Simulation summary

1. 4H-SiC, B–Cl complex (B(C)–Cl(C)), 4H polytype, charge -1, spin 1/2, on the hexagonal site of C and the quasi-cubic site of C, about C1 symmetry, nucleus: C with 4 Si at 1.84 to 1.90 Å, 1.84 Å from the atom with the most spin: r²SCAN on HSE06 geometries (remark: in a test radical the isotropic part was over 25% off the all-electron value) isotropic ¹³C hyperfine coupling a 39.5 MHz, axial ¹³C hyperfine coupling b (A∥ = a + 2b) 2.30 MHz